Crystal; System; Functional; Remark; Bader charge of the reacting Ga atom at the transition state [e]; Bader charge of the reacting Cl atom at the transition state [e]; Bader charge of the reacting P atom at the transition state [e]; Bader charge of the reacting H atom at the transition state [e]
otherwise clean GaAs(111)A-2×2; "reaction PH3(g) + Cl* → PH2* + HCl(g) (exchange with a surface group; the molecule's H atom bonds to the surface group's Cl atom, and the rest of the molecule stays on the surface) at a surface Ga atom, a neighbouring As bears H, 1.66 nm² cell"; r2SCAN+rVV10; the saddle may be that of another motion; 0.76; -0.34; 0.67; 0.34